Computed values

At the r²SCAN level, an Ge atom dissolved interstitially in amorphous SiO2 (charge +3, Fermi level at the gap centre, ⟨lowest-energy site⟩ averaged over the simulation cells) (remark: not checked against measurements; a learned potential made the glass; charge or spin leaves the guest in some cells) shows a solution energy (against bulk Ge) of 8.47 eV and a solution energy (against a free Ge atom) of 4.59 eV.

According to HSE06, N on O's site next to a vacancy of Al in α-Al2O3 (R-3c) (charge -3, spin 1/2, about C1 symmetry) has a net spin on all the Al atoms of 0.01 electrons, a net spin on all the N atoms of 0.87 electrons and a net spin on all the O atoms of 0.12 electrons.

At the HSE06 at r2SCAN's lattice level, the C(O)–C(O) center in m-HfO2 (charge -1, at a 4-fold site of O and a 3-fold site of O, C1 symmetry, local vibrational mode: the only one, mainly a stretch of C-C) (remark: its lab check passed, but had no case like this) shows a harmonic wavenumber of 1110 cm-1.

According to ωB97X-D3(BJ), gaseous SiH(NMe2)2⁻ (singlet, anion of: bis(dimethylamido)hydridosilicon) has a zero-point energy of 4.657 eV.

According to r2SCAN+rVV10 on rescaled rev-vdW-DF2 geometries, substitutional Mg on the Rh site 3.3 Å below the Si-terminated (011) surface of MnP-type RhSi (cell edges b₀ < a₀ < c₀) (remark: the same calculation in rev-vdW-DF2 missed its lab check on pure metals) has a substitution energy (Mg taken from solid Mg, Rh returned to solid Rh) of 1.85 eV.

According to vdW-DF2, OH adsorbed on W(110), with half a layer of O in threefold hollows (2×1) (coverage 0.88 per nm², intact) has a shortest bond from adsorbate O to surface W of 2.18 Å.

At the LDA on r2SCAN+rVV10 geometries level, a short-circuited CoSi2(111)/Al0.75Sc0.25N(0001)/CoSi2(111) capacitor with a wurtzite film and Si-terminated electrodes (8 cation planes thick, ordered alloy with zigzag chains of the rarer cation, fluorite-type CoSi2 strained to fit the film, abrupt single-domain model) (remark: not checked against measurements; an electrode reconstructed) shows an out-of-plane electric field in the film (negative if it opposes the polarization) of 2.3 MV/cm.

According to transition-state theory on optB88-vdW//r2SCAN+rVV10, the reaction Mo(MeCp)(CO)2(NO) → Mo(MeCp)(CO)2* + NO* (Mo(MeCp)(CO)2(NO) = dicarbonyl(methylcyclopentadienyl)(nitrosyl)molybdenum) on clean Pt(111) (supercell area 1.07 nm², p_gas = 10 Pa) (remark: r2SCAN+rVV10 missed its lab check on sticking probabilities; its electronic state is in doubt) has a log10 of the rate constant of the reaction from the adsorbed state in s⁻¹ (250 °C) of 11.2.

According to r2SCAN+rVV10, the reaction [CH3O3S]* + Ru(EtCp)2 → EtCp* + [CH3O3S]Ru(EtCp)* (Ru(EtCp)2 = bis(ethylcyclopentadienyl)ruthenium) at a full inhibitor layer of methanesulfonic acid (bound by MeSO3H → CH3SO3* + ½ H2; 5.7 per nm²), less one molecule per cell, on clean Ru(0001) (1.57 nm² supercell) (remark: not checked against measurements; from a constrained structure, not a true saddle) has a transition-state energy (relative to the separated reactants) of 6.97 eV and an activation barrier (from the adsorbed state) of 7.83 eV.

According to scalar-relativistic Hartree-Fock, a free pair of neutral nickel and thallium atoms (lowest potential curve found, separated-atom asymptote set to zero) (remark: not checked against measurements; lacks spin-orbit coupling, which matters here) has an interaction energy (1.6 Å apart) of 16.39 eV, an interaction energy (1.8 Å apart) of 7.770 eV, an interaction energy (2 Å apart) of 3.965 eV and an interaction energy (2.2 Å apart) of 1.912 eV.

According to RPBE//r2SCAN+rVV10, the reaction HCl(g) → Cl(surface) + 1/2 H2(g) on initially bare Mo(100), after adsorbing 5.1 Cl per nm² (0.79 nm² cell) (remark: r2SCAN+rVV10 missed its lab check; a rebuilt layer, which a real surface needn't reach; r2SCAN+rVV10's magnetism here may be an artefact) has a mean reaction energy (from zero up to this coverage) of -1.93 eV.

At the r2SCAN+rVV10 level, AlMe2(OiPr) adsorbed on dried amorphous SiO2, with strained, exposed Si and 1.4 free OH per nm² (coverage 0.69 per nm², reacted: its Al on 1 O, its O on 1 Si, inserted into a surface bond, and in the surface 1 Si-O bond opened) (remark: this method missed its lab check; one small patch, and a learned potential made the glass; counts from the monomer, though the vapour can be largely dimers; the surface is metastable, as it has a lower form; other products may be lower) shows a reactive adsorption energy from the gas (negative if exothermic) of -3.65 eV.

At the HSE06 on r2SCAN geometries level, an O atom (neighbours Zn at 1.95 Å (which has 4 O), Zn at 1.98 Å (5 O), Zn at 2.03 Å (5 O), Zn at 2.12 Å (4 O); 2.5 Å from the defect) at interstitial H (charge 0; as H on metal; nearest metals Zn at 1.7 Å, Zn at 2.0 Å, Zn at 3.0 Å, Zn at 3.2 Å and In at 3.3 Å) in amorphous In-Ga-Zn oxide (In:Ga:Zn = 1:1:4) (remark: a learned potential made the glass; the structure isn't a minimum in HSE06; this form is never the stable one in HSE06) shows a net s spin on the atom (in its PAW sphere) of 0.005 electrons and a net p spin on the atom (in its PAW sphere) of 0.139 electrons.

At the r²SCAN level, a Ga atom (neighbours O at 1.89, 1.92, 2.02 and 2.04 Å; nearest metal Ga at 3.08 Å; 1.86 Å from the defect) with the most spin in its sphere at an O vacancy (charge +1; the missing O was bonded to 1 In and 2 Ga; nearest metals Ga at 1.9 Å, In at 2.2 Å, Ga at 2.4 Å, Ga at 3.4 Å and Ga at 3.7 Å) in amorphous InGaO_x (In/Ga = 1/5) (remark: a learned potential made the glass; this form is never the stable one in HSE06) shows a net s spin on the atom (in its PAW sphere) of 0.103 electrons, a net p spin on the atom (in its PAW sphere) of 0.086 electrons and a net d spin on the atom (in its PAW sphere) of 0.010 electrons.

At the r²SCAN level, calcium- and tantalum-codoped wurtzite AlN, with 25% and 12.5% of cation sites occupied, respectively (no applied stress, one SQS realization with cell contents Al30Ca12Ta6N48, uniformly poled (one domain)) (remark: not checked against measurements) shows an elastic constant C11 of 236 GPa, an elastic constant C12 of 112 GPa, an elastic constant C13 of 96 GPa, an elastic constant C33 of 134 GPa and an elastic constant C44 of 65 GPa.

At the r2SCAN + Boltzmann transport with a constant mean free path level, TaNiAs (#62) (geometry optimized at the r²SCAN level, axis convention b < a < c) (remark: not checked against measurements) shows a transverse orbital magnetoresistance Δρ/ρ (averaged over three axes, with field times mean free path at 100 T nm) of 8.2 %, a transverse orbital magnetoresistance Δρ/ρ (averaged over three axes, with field times mean free path at 1000 T nm) of 210 %, a longitudinal orbital magnetoresistance Δρ/ρ (averaged over three axes, with field times mean free path at 100 T nm) of 4.2 % and a longitudinal orbital magnetoresistance Δρ/ρ (averaged over three axes, with field times mean free path at 1000 T nm) of 50 %.

At the LDA level, polar o-ZrO2 with 3.12% of the cations replaced by Mg and 1.56% of the O sites left vacant as compensation (biaxially strained (-3%) (001) film, single Zr31MgO63 SQS, coherent polarization reversal by exchange of the polar and nonpolar spacer layers) (remark: not checked against measurements) shows a switching barrier of 45.1 meV per formula unit, an energy of the reversed state relative to the start, with the dopants left in place of 29.8 meV per formula unit and a spontaneous polarization (half the charge switched along c) of 59.3 μC/cm².

At the r²SCAN level, an O atom (bonded to 4 Zn; 3.08 Å from the defect) at interstitial H (charge -1; as a hydroxyl; nearest metals Zn at 2.3 Å, Zn at 2.4 Å, In at 2.7 Å, Zn at 2.7 Å and Zn at 2.8 Å) in amorphous InZnO_x (In/Zn = 1/3) (remark: such values missed their lab check; a learned potential made the glass; it may ionize in a larger cell; metals trap two of the electrons, and in HSE06 such forms are almost never as stable as charge +1) shows a quadrupole coupling C_Q of ¹⁷O of 4.73 MHz and a field-gradient asymmetry η of 0.53.

According to r²SCAN, the bound H–vacancy pair, with the vacancy on the N site, in V2N (#162) (most favorable of the nonequivalent N sites, H in 6-fold V coordination, counting the cost of creating the vacancy, chemical potentials of H from gaseous H2 and of N from its elemental phase) (remark: not checked against measurements) has a solution energy (without zero-point energy) of 2.94 eV and a solution energy (with zero-point energy) of 2.99 eV.

According to r2SCAN-D4//ωB97X-D3(BJ), the gas-phase dissociative electron attachment e⁻ + ZrF(NMe2) → Zr(NMe2)⁻ + F (remark: not checked against measurements; a ground state's spin is unsure) has a thermochemical threshold energy at 0 K of 6.34 eV.

At the r²SCAN level, an In atom (bonded to 6 O; 3.60 Å from the defect) at interstitial H (charge -1; as H on metal; nearest metals Ga at 1.6 Å, Zn at 2.4 Å, In at 2.7 Å, In at 3.3 Å and In at 3.3 Å) in amorphous indium gallium zinc oxide with an atomic ratio of In:Ga:Zn = 2:1:1 (remark: such values missed their lab check, which had only other elements; a learned potential made the glass; usually not the lowest form at this charge) shows a quadrupole coupling C_Q of ¹¹⁵In of -170 MHz and a field-gradient asymmetry η of 0.71.

At the transition-state theory on ωB97M-V//r2SCAN+rVV10 level, AsH3 adsorbed on Si(100)-(2×1) with Cl-Si-Si-Cl surface dimers (one Cl per dimer atom) (supercell area 1.18 nm², p_gas = 10 Pa) (remark: not checked against measurements) shows a log10 of the equilibrium fractional coverage by the intact molecule, ignoring reactions (250 °C) of -8.8.

According to HISS, Au(In) in InP (total magnetic moment 3 μB for q = +1 and 2 μB for q = 0) (remark: the spin is unsure) has a mass-weighted displacement ΔQ between the charge states (+1/0) of 2.97 amu^½ Å and a largest displacement of an atom between the charge states (+1/0) of 0.13 Å.

According to detailed balance with unit sticking on RPBE//rev-vdW-DF2, Rh(Me-amd)(CO)2 adsorbed on Al/Rh-terminated RhAl(110) (Me-amd: N,N'-dimethylacetamidinate) (remark: the same calculation in rev-vdW-DF2 missed its lab check on binding energies) has a log10 of the desorption rate constant in s⁻¹ (200 °C) of 10.0, a log10 of the desorption rate constant in s⁻¹ (300 °C) of 11.7 and a log10 of the desorption rate constant in s⁻¹ (400 °C) of 12.9.

According to r2SCAN + Boltzmann transport with a constant mean free path, alpha-MgPd3 (#139) (r²SCAN geometry) (remark: not checked against measurements) has a transverse orbital magnetoresistance Δρ/ρ (averaged over three axes, with field times mean free path at 100 T nm) of 2.6 %, a transverse orbital magnetoresistance Δρ/ρ (averaged over three axes, with field times mean free path at 1000 T nm) of 56 %, a longitudinal orbital magnetoresistance Δρ/ρ (averaged over three axes, with field times mean free path at 100 T nm) of 1.1 % and a longitudinal orbital magnetoresistance Δρ/ρ (averaged over three axes, with field times mean free path at 1000 T nm) of 18 %.

At the transition-state theory on ωB97M-V//r2SCAN+rVV10 level, the reaction Zn (adatom) + Ga (top layer) → Zn (top layer) + Ga (adatom) (an adatom's exchange into the top layer) on clean GaN(10-10) (1.32 nm² cell) (remark: not checked against measurements) shows a log10 of the rate constant of crossing the barrier in s⁻¹ (700 °C) of 6.6, a log10 of the rate constant of crossing the barrier in s⁻¹ (900 °C) of 7.7 and a log10 of the rate constant of crossing the barrier in s⁻¹ (1100 °C) of 8.4.

At the rev-vdW-DF2 level, the reaction AlH2(Me-amd)* → AlH2* + Me-amd* on Al-terminated θ-CuAl2(001) (Me-amd: N,N'-dimethylacetamidinate) (remark: DFT didn't follow the whole path) shows a Al-N distance in the transition state (breaking bond) of 3.01 Å, a magnitude of the transition state's imaginary frequency (rigid slab) of 68 cm-1, a net Bader charge on the adsorbate in the transition state of -1.58 e and a zero-point correction to the forward barrier of 0.00 eV.

At the r2SCAN+rVV10 level, adsorbed Cu cluster of size n = 3 on Cu(111) (lowest-energy flat-lying configuration) shows a shortest Cu-Cu distance within the cluster of 2.44 Å, a shortest distance to a surface Cu atom of 2.39 Å, a net Bader charge on the cluster of 0.09 e, a net Hirshfeld spin moment on the cluster of 0.0 μB and an adhesion energy against the free cluster frozen in this shape (positive if bound) of 6.49 eV.

According to RPBE ΔSCF on r2SCAN+rVV10 geometries, an O atom (bonded to H and C, and to Ru of the surface) of intact adsorbed EtCOOH on bare RuAl(110) (coverage 1.00 per nm²) (remark: its lab check passed, but had no case like this) has a core-level O 1s binding energy (from the Fermi level, calibrated to one measured line) of 533.17 eV.

At the ωB97M-V/SMD//B3LYP-D4 level, the reaction of NH3 with Si(OH)4 in water to give Si(OH)3(NH2) and H2O (undissociated species, c = 1 mol/L, pure H2O as implicit solvent only) (remark: checked against only a few measurements) shows a Gibbs energy of reaction at 25 °C of 44.4 kJ/mol and an electronic energy of reaction of 36.4 kJ/mol.

At the r2SCAN+rVV10 level, rock salt AlN with In on 41.7% of the cation sites (stress-free, one quasi-random Al28In20N48 cell) shows a volume per cation site of 20.48 Å³.

At the HSE06 level, the V(O)–H(i) center in beta-Ga2O3 (O site surrounded by 3 Ga atoms averaging 1.91 Å away, m_tot(q = +3) = 0 μB, m_tot(q = +2) = 1 μB, q = +3 not in its ground-state configuration) (remark: it has rearranged away from the named sites; one charge is never the lowest (negative U); the pair isn't bound at some charges; from an extrapolated curve; such values missed their lab check) shows a relaxation energy (charge +2, from the geometry of charge +3) of 1.92 eV.